DFT results

When B2 VRu is calculated with TASK, the electronic DOS in a window of about ±0.4 eV centered on the Fermi energy is 1.544 states/eV per atom.

When the V-Pd compound V2Pd (Fmmm) is calculated with r2SCAN, the electronic DOS in a window of about ±0.4 eV centered on the Fermi energy is 1.489 states/eV per atom.

When the Mo-Fe-Rh compound MoFe4Rh (F-43m) is calculated with MACE-MPA-0 (machine-learned potential), the average volume per atom is 12.2 A^3/atom.

We ran HSE06 on the (010) facet of Fe-Co compound Fe4Co (Fmmm) (slab thickness = 7.9 Å) and found that its electron work function is 4.76 eV.

We ran PBEsol on Cl(F) in a sheet of ZrP2O6F2 (on 1 of 6 sublattice sites) (remark: doubtful) and found that its E_vac − E_VBM is 7.76 eV.

When the Ti-Co-Sn compound TiCoSn (P63/mmc) is calculated with MACE-MPA-0 (machine-learned potential) (remark: without LO-TO splitting), the highest optical phonon frequency at Γ is 284 1/cm.

When the Hf-Zr-Sn compound HfZrSn (P-62m) is calculated with r2SCAN, the unit-cell parameter a is 7.737 angstrom, the c-axis lattice parameter is 3.919 angstrom, the theoretical density is 9.525 g cm⁻³, the average nearest-neighbor distance is 2.916 angstrom and the shortest interatomic contact is 2.808 angstrom.

When Na(Mo) in powellite (calcium molybdate) (on 1 of 4 sublattice sites) is calculated with PBEsol, the total spin moment per cell is 5 μ_B and the largest atomic spin magnetic moment is 0.979 μ_B.

When Si(Ge)^{×} (site 1 of 7) in SnGe7Si4 (Pm) (24-atom supercell, referenced to the pure elements) is calculated with r2SCAN-L (remark: doubtful: it includes the strain energy of another functional's geometry), the E_form is 0.07 eV.

We ran HSE06 on a (110) film of PtHg (about 8 Å thick, with Cd for the outermost Hg) and found that its calculated energy band gap is 0.00 eV.

When N substituting for O (site 2 of 3) in HfTi3O8 (Immm) (1 in 32) is calculated with CAM-B3LYP, the calculated largest eigenvalue gap in the neighborhood of the Fermi level is 6.101 eV, the calculated E_LUMO − E_HOMO is 6.101 eV, the total spin moment per cell is 1 μ_B and the largest atomic spin magnetic moment is 0.729 μ_B.

When Ga substituting for Be in K2SrBe2F8 (R-3m) (1 in 8) is calculated with PBEsol (remark: doubtful: two programs disagree under PBEsol), the largest atomic spin magnetic moment is 0.162 μ_B.

When the (100) facet of CaLa2ThN4 (calcium lanthanum thorium nitride) (I4/mmm) (slab thickness = 5.1 Å) is calculated with r2SCAN+D4, the calculated energy band gap is 1.27 eV.

We ran r2SCAN+D3(BJ)-ATM on the (001) facet of ScAsSe (Pnma) (slab thickness = 13.6 Å) and found that its surface energy is 0.86 J/m2.

When Vac(Np)^{×} in NpB2 (neptunium diboride) (P6/mmm) (24-site supercell) is calculated with r2SCAN, the electronic DOS in a window of about ±0.4 eV centered on the Fermi energy is 0.712 states/eV per atom, the total spin moment per cell is 0.065 μ_B and the largest atomic spin magnetic moment is 3.250 μ_B.

When Zn substituting for Mn (next to 6 Al and 6 Mn) in gamma2-Mn5Al8 (R3m) (1 in 10) is calculated with r2SCAN, the substitution energy E_sub is 0.40 eV.